DFT results

## Hf2S3Se, two-dimensional crystal, +3% uniaxial strain in its plane, at right angles to a shortest lattice vector
PET-OMat-S+D3(BJ) (machine-learned potential) results
remark: without LO-TO splitting
maximum zone-center phonon frequency (no LO-TO splitting): 312 cm⁻¹

## PbSi2 (I-4m2)
MACE-MPA-0 (machine-learned potential) results
remark: without LO-TO splitting
maximum zone-center phonon frequency (no LO-TO splitting): 373 cm⁻¹

## Pb3CdSn2Te6 (Cmmm)
SevenNet-0 (machine-learned potential) results
remark: without LO-TO splitting
maximum zone-center phonon frequency (no LO-TO splitting): 113 cm⁻¹

## Si3H, two-dimensional crystal, +2% biaxial strain in its plane
PET-MAD-S 1.6 (machine-learned potential) results
remark: without LO-TO splitting
maximum zone-center phonon frequency (no LO-TO splitting): 2160 cm⁻¹

## Hf2ZrS6 (R-3), +2% biaxial strain in the (0001) plane, other dimensions held
PBE+D3(BJ) results
remark: without LO-TO splitting
maximum zone-center phonon frequency (no LO-TO splitting): 318 cm⁻¹

## Ru4GeSi3 (R3)
MACE-MPA-0 (machine-learned potential) results
remark: without LO-TO splitting
maximum zone-center phonon frequency (no LO-TO splitting): 416 cm⁻¹

## Pb7S4Se3 (R3m)
PET-OMat-S (machine-learned potential) results
remark: without LO-TO splitting
maximum zone-center phonon frequency (no LO-TO splitting): 217 cm⁻¹

## NbMoS3Se (P3m1)
GFN1-xTB (tight binding) results
remark: without LO-TO splitting
maximum zone-center phonon frequency (no LO-TO splitting): 390 cm⁻¹

## Ge7Si (Amm2), +2.25% shear strain between [001] and [100]
PET-OMAD-S (machine-learned potential) results
remark: without LO-TO splitting
maximum zone-center phonon frequency (no LO-TO splitting): 378 cm⁻¹

## Al10Co3PtRh (Pm)
MACE-MPA-0 (machine-learned potential) results
remark: without LO-TO splitting
maximum zone-center phonon frequency (no LO-TO splitting): 389 cm⁻¹

## HfTi4V2N7 (R3m)
SevenNet-l3i5 (machine-learned potential) results
remark: without LO-TO splitting
maximum zone-center phonon frequency (no LO-TO splitting): 707 cm⁻¹

## FeNbP (F-43m)
BLYP results
remark: without LO-TO splitting
maximum zone-center phonon frequency (no LO-TO splitting): 284 cm⁻¹